According to r²SCAN+rVV10, Ca5Bi2Sb2 (calcium bismuth antimonide) (Cmce) has a 6s-projected electron count per Bi site in the occupied bands of 1.8, a barycentre of the filled part of the Bi 6s band referenced to the Fermi energy of -10.17 eV, a 6p-projected electron count per Bi site in the occupied bands of 4.9, a barycentre of the filled part of the Bi 6p band referenced to the Fermi energy of -1.54 eV, a 5s-projected electron count per Sb site in the occupied bands of 1.8 and a barycentre of the filled part of the Sb 5s band referenced to the Fermi energy of -9.55 eV.

According to r²SCAN, intermetallic Co6NiRh (P-6m2) has an absorptive part of the interband relative permittivity at 3 eV of 15 and an absorptive part of the interband relative permittivity at 5 eV of 5.5.

According to r²SCAN+rVV10, HgSnAs2 (I-42d) has an ε1 at 633 nm of 6.6 and an imaginary part of the relative permittivity at 633 nm of 13.

At the r²SCAN level, Ba2TmCu3O6 (barium thulium copper oxide) (P4/mmm) shows a shear elastic modulus of 48.4 GPa, an elastic modulus of 126 GPa, a Poisson ratio (ν) of 0.30, a mass density of 6.97 g/cm³, a modulus of hydrostatic compression of 96.3 GPa and a universal elastic anisotropy index of 1.7.

At the r²SCAN level, ClCs4O12 (Im-3) shows a conduction-band density-of-states effective mass of 2.8 m₀, an effective density of states in the conduction band at 300 K of 1.2e+20 per cm³, a splitting between the lowest CB and the next like-spin CB of 0.01 eV, a separation between the spin-up and spin-down conduction band minima of 0.63 eV, a hole effective mass of 2.5 m₀ and a m*_DOS,h of 2.8 m₀.

According to r²SCAN, LaIrAuGe2 (P4/nmm) has a 5d-projected electron count per La site in the occupied bands of 2.1, a barycentre of the filled part of the La 5d band referenced to the Fermi energy of -2.70 eV, a 4f-projected electron count per La site in the occupied bands of 0.2, a barycentre of the filled part of the La 4f band referenced to the Fermi energy of -1.94 eV, a 5d-projected electron count per Ir site in the occupied bands of 8.1 and a barycentre of the filled part of the Ir 5d band referenced to the Fermi energy of -2.89 eV.

According to r²SCAN, BaRu2Sn2B (barium ruthenium tin boride) (P4/mmm) has an atomic volume of 20.5 Å3/atom.

According to r²SCAN+rVV10, C20H18Fe3N4O18 (P-1) has a formation energy per atom of -0.68 eV atom⁻¹.

At the r²SCAN level, Y2Pt4Ga3Ge (yttrium platinum gallium germanide) (P-4m2) shows an avg. Bader charge (Y) of 1.84 e, an avg. Bader charge (Pt) of -1.32 e, an avg. Bader charge (Ga) of 0.46 e and an avg. Bader charge (Ge) of 0.23 e.

At the HSE level, AsF6LiSn (P3) shows a theoretical smallest direct band-gap energy Eg,dir of 5.35 eV, a theoretical band-gap energy (incl. SOC) of 5.17 eV and a theoretical minimum direct band gap with spin-orbit coupling of 5.33 eV.

At the r²SCAN level, intermetallic Ni2HfAl (P6_3/mmc) shows a ρλ product along the least favorable axis of 16.4 ×10⁻¹⁶ Ω m².

According to r²SCAN, ZrTaB3 (zirconium tantalum boride) (Cmcm) has a CIELAB lightness L* of 77, a redness (a*) of 0.00, a CIELAB yellow-blue coordinate b* of 3 and a colour coordinate C* (CIELAB) of 3.

According to r²SCAN, intermetallic RhAu4 (I4/m) has a 4d-projected local density of states at the Fermi level per eV per rhodium atom of 1.29 and a 5d-projected local density of states at the Fermi level per eV per gold atom of 0.11.

At the r²SCAN+rVV10 level, Fr6Cl5 (francium chloride) (C2/m) shows a NN Fr–Cl separation of 3.52 Å.

According to r²SCAN, Hf3InC (hafnium indium carbide) (Cmcm) has a NN Hf–C separation of 2.26 Å and a NN Hf–In separation of 2.99 Å.

At the r²SCAN + spin-orbit coupling level, Sr2Ca3As4 (strontium calcium arsenide) (P2_1/c) shows a spin-orbit-induced spin splitting in the valence band of 0.00 meV, a valence-band spin-splitting coefficient α of 0.00 eV Å, a SOC-induced conduction-band spin splitting of 0.00 meV and a coefficient α of the linear-in-k spin splitting in the conduction band of 0.00 eV Å.